Computed values

CsAgI₂ (No. 119) by r2SCAN+rVV10 => calculated density 5.10 g/cm3, energy relative to competing phases 10 meV per atom, cohesive energy (E_coh) 2.75 eV per atom
Zn₂SeCl₂ (No. 115) by r2SCAN+rVV10 => magnetization M 0.00 μB/atom
HgSeO₂F (No. 2) by r2SCAN+rVV10 => volume per atom 17.3 Å^3/atom
SbAsI₄Br₂ (No. 1) by r2SCAN+rVV10 => volume per atom 38.0 Å^3/atom
α-alumina (No. 167) by HSE06, on the structure from r2SCAN, of the electrons alone, at long wavelengths => HSE06 refractive index 1.745, optical birefringence from the HSE06 hybrid functional 0.007 [experimental value: refractive index 1.76 (corundum, average value), size of the birefringence 0.008 (corundum, ruby and sapphire varieties)]
Y₂TeF₄ (No. 166) by r2SCAN => static ε_r 16.8
fergusonite yttrium niobate (No. 15), temperature: 300 by Boltzmann equation in PET-MAD, on a structure that the potential relaxed and DFT didn't => relative weight of the Wigner coherence term in κ_lat at room temperature (BTE with an ML interatomic potential) 11 %, relative weight of the four-phonon channel in the scattering of phonons that carry heat, from MLIP-based Boltzmann transport at room temperature 6 %, phonon MFP at 50% of cumulative κ_L at room temperature from the Boltzmann transport equation with an MLIP 11.1 nm
ThIrB (No. 198) by r2SCAN => magnetization M 0.00 μB/atom
SrHf₄(PO₄)₆ (No. 148) by r2SCAN (remark: without LO-TO splitting) => highest-frequency Γ mode without LO–TO splitting 1222 1/cm
ScMoGeH (No. 139) by PBEsol => volume per atom 13.2 Å^3/atom
NaTlRe₂O₈ (No. 164) by r2SCAN+rVV10 => lowest optical phonon frequency at Γ 26 1/cm, highest Γ-point phonon frequency including LO–TO splitting 1014 1/cm
SrAu₂SiSe₄ (No. 23) by r2SCAN+rVV10 => magnetization M 0.00 μB/atom